Simulation summary

zincblende gallium monoarsenide [F4̄3m], point defect Ti_Ga, charge 0, spin 1/2, about D2d symmetry, nucleus: As with 3 Ga at 2.45 to 2.46 Å and 1 Ti at 2.51 Å, 2.51 Å from the atom with the most spin, mean of 4 alike / PBEsol on HSE06 geometries (remark: a mean over unlike nuclei or directions; another electronic state than HSE06's) / quadrupole coupling eQVzz/h of ⁷⁵As: -89.9 MHz / net spin on the atom (in its Voronoi cell): 0.000 electrons